First-principles data

The point defect V_Au (q = 0) in cubic Nb6RhAu in Pm-3 (32-atom cell) was studied in r²SCAN, where its density of states within about 0.4 eV of the Fermi level equals 0.962 states/eV per atom. Within r2SCAN+SOC, VW4CN4 in P3m1 is found to have a density of states within about 0.4 eV of the Fermi level of 0.397 states/eV per atom. The point defect P_B in monoclinic IrNi2InB in P2/m (1 in 6) was studied in HSE06, where its density of states within about 0.4 eV of the Fermi level equals 0.287 states/eV per atom. Within r2SCAN+SOC, Pt7Cu2 in P-31m is found to have a density of states within about 0.4 eV of the Fermi level of 0.975 states/eV per atom. monoclinic NiAg4Al5 in Pm was studied in SG4, where its density of states within about 0.4 eV of the Fermi level equals 0.278 states/eV per atom. Within AM05, tetragonal YZrGe in I4/mmm is found to have a density of states within about 0.4 eV of the Fermi level of 1.035 states/eV per atom. The point defect Mg_Ni in CaF2-type nickel disilicide (1 in 16) was studied in HSE06 (remark: doubtful), where its density of states within about 0.4 eV of the Fermi level equals 0.239 states/eV per atom. Within optB88-vdW, PtIn2 in Fm-3m is found to have a density of states within about 0.4 eV of the Fermi level of 0.427 states/eV per atom.